Calculated properties

am-InGaZnO₄, In atom (with a share of the trapped electrons; neighbours O at 2.21, 2.25, 2.26 and 2.28 Å; nearest metal In at 2.83 Å; 1.59 Å from the defect) at an O vacancy holding one H (charge -1; as H on metal; the missing O was bonded to 3 In and 1 Ga; nearest metals In at 1.6 Å, In at 1.8 Å, In at 2.2 Å, Zn at 3.5 Å and Ga at 3.6 Å)
functional: LAK on r²SCAN geometries
remark: such values missed their lab check, which had only other elements; a learned potential made the glass; metals trap two of the electrons, and in HSE06 such forms are almost never as stable as charge +1
¹¹⁵In nuclear quadrupole coupling constant (C_Q): -219 MHz
asymmetry η_Q of the quadrupole coupling tensor: 0.42